Computed values

Task: estimate the r²SCAN result for CsCmO2 [P63/mmc].
Answer: average Bader charge of Cs 0.78 e, average Bader charge of Cm 2.03 e and average Bader charge of O -1.40 e